HSE06 hybrid DFT gives the (11-20) surface plane of PtLa2Ba [R-3m] (slab thickness = 4.2 Å) a near-Fermi-level density of states (DOS, window half-width ≈ 0.2 eV) of 1.196 states/eV per atom. HSE06 hybrid DFT gives a bismuth-for-arsenic substitution in zincblende AlAs (doped with 6.25% bismuth) a computed width of the largest electronic gap close to EF of 1.772 eV and a computed energy of the lowest unoccupied state relative to the highest occupied state of 1.772 eV. Experimentally, undoped AlAs (F-43m) has a band gap of 2.16 eV (298 K).